DFT results

Within DFT (PBE), Ga3NPAs [P3m1] (ε_biax = -2.4% in the (11-20) plane) is found to have a density of states within about 0.2 eV of the Fermi energy of 0.070 states/eV per atom, an E_strained − E_unstrained of 11.20 meV per atom and an average in-plane normal stress (+ tensile, − compressive) of -4.207 GPa.